Simulation summary

[r²SCAN] indium phosphide (InP) in F-43m, no. 216, ordered alloy with Te substituting for 1 of 8 P atoms, F-43m In8P7Te cell, zero net charge, [111] tensile loading, transverse and shear stresses relaxed: lateral strain normal to both the tensile axis and [1-10] at 1% elongation = -0.3 %, lateral strain normal to both the tensile axis and [1-10] at 2.5% elongation = -0.7 %, lateral strain normal to both the tensile axis and [1-10] at 5% elongation = -1.3 %, lateral strain normal to both the tensile axis and [1-10] at 7.5% elongation = -1.9 %, lateral strain normal to both the tensile axis and [1-10] at 10% elongation = -2.3 %, lateral strain normal to both the tensile axis and [1-10] at 12.5% elongation = -2.6 %
[LAK on r2SCAN geometries] amorphous In-Ga-Zn-O (In:Ga:Zn = 3:2:1), In atom (bonded to 6 O; to 5 O without the defect; 3.72 Å from the defect) at an O vacancy holding one H (charge -1; as H on metal; the missing O was bonded to 1 In, 2 Ga and 1 Zn; nearest metals Ga at 1.8 Å, In at 1.9 Å, Ga at 2.3 Å, Zn at 2.3 Å and Ga at 3.5 Å) (remark: such values missed their lab check, which had only other elements; a learned potential made the glass; metals trap two of the electrons, and in HSE06 such forms are almost never as stable as charge +1): ¹¹⁵In C_Q = 312 MHz
[PBEsol] Cu impurity at the Sigma 3 (111) symmetric tilt boundary about [1-10] in bcc Ta, Γ = 1/0.76 atoms/nm² (remark: only its sign in r2SCAN was checked against measurements): free-surface minus interface segregation energy per solute atom (Rice-Wang, negative = embrittling), with the most stable site on either fracture surface = -0.01 eV
[DD-r2SCAN] sapphire (aluminum oxide), Zn substitutional on Al paired with a La substitutional on Al, most favourable atomic arrangement for each defect charge (remark: not checked against measurements): algebraically smallest eigenvalue of Pij, the elastic dipole tensor, in the -1 charge state with EF at the valence-band edge (positive if the crystal expands) = 20.2 eV, intermediate principal value of the elastic dipole tensor (positive = expansive) for charge state -1, Fermi level at the VBM = 48.0 eV, P_max(q = -1, EF = E_VBM), largest eigenvalue of the elastic dipole tensor (positive = expansion) = 51.9 eV
[dielectric-dependent r2SCAN hybrid on r2SCAN geometries] silicon (Si) in Fd-3m, no. 227, beryllium interstitial at the 90° Shockley partial, Burgers vector 1/6⟨112⟩, line along ⟨110⟩, glide plane (111), core structure: glide set, with the double-period reconstruction, one defect per 15.4 Å of line (remark: the same calculation in r2SCAN missed its lab check): defect–dislocation interaction energy at EF = Eg/2 above the VBM, attraction counted as positive, charge 0 at the core and +1 in bulk = 0.63 eV
[optB88-vdW//rev-vdW-DF2] step MoO2Cl2* + Al* → MoO2Cl* + AlCl* on Mo(110) with a preadsorbed Al coverage of 14.3 nm⁻², 1.12 nm² of surface per periodic cell (remark: the same calculation in rev-vdW-DF2 missed its lab check on clean surfaces' barriers; the barrier may be too low, as DFT didn't follow the whole path; the clean surface was searched harder than the layer): ΔEa,app (covered − clean), with gas-phase reference states = 1.48 eV
[r2SCAN on r2SCAN+rVV10 geometries] adsorbate-free W (110) facet, N atom (in NH2; bonded to 2 H, and to 2 W of the surface) of the adsorbed product of the step NH3 → NH2* + H* (NH3 dissociates at a bond to H), adsorbate coverage of 0.88 per nm² (remark: the product may have lower forms): Bader charge on N in the ground state = -1.38 e, N Bader charge (core-hole state, incl. hole charge) = -1.34 e, Bader electrons gained by the adsorbate upon core-hole creation (overestimates the charge transfer) = 0.50
[HSE06 at r2SCAN's lattice] 4H-silicon carbide, Si vacancy paired with a P substitutional on Si, 4H polytype, charge -2, C1 but nearly Cs symmetry, local vibrational mode: the 3rd highest of 3 found about its light atoms, mostly of atoms other than the defect's P, in a phonon gap (remark: its lab check passed, but had no case like this): harmonic wavenumber = 711 1/cm